Calculated properties

1. hydrogen interstitial (H_i) in the vicinity of the monolayer WS2/a-HfO2 interface, 4.3 Å into the amorphous HfO2 from interface 1, bonded to 1 Hf + 1 O at charge +1, bonded to 2 Hf at charge -1: HISS (remark: one site in one model; one charge is only metastable; its depth differs with its charge; the same calculation in HSE06 missed its lab check) +1/-1 transition energy above the valence-band top of single-layer WS2 2.50 eV